Q: What does one-shot HSE06 on r2SCAN+rVV10 orbitals and geometries give for an unsupported (101) nanosheet comprising 2 cationic layers of t-Hf0.5Zr0.5O2 (P42/nmc) (indexing cell: 3.6 × 3.6 × 5.2 Å, cation order: alternating Hf/Zr planes, adsorbates: none) (remark: not checked against measurements; the k-mesh can miss a band edge)?
A: The electron affinity (from the bulk band edge, face with the higher vacuum level) is 2.37 eV and the electron affinity (from the bulk band edge, face with the lower vacuum level) is 2.33 eV.

Task: estimate the r2SCAN+rVV10 result for a slab model of the orthorhombic Pca21 ZrO2 (111) surface (free-standing, 5 cation layers) (c-axis polarization, substitution of 2 F for one O on both sides of the slab (4 per side, cell area 46 Å²)) (remark: not checked against measurements; the k-mesh can miss a band edge).
Answer: electron affinity (from the bulk band edge, polarization's positive face) 4.14 eV and electron affinity (from the bulk band edge, polarization's negative face) 4.83 eV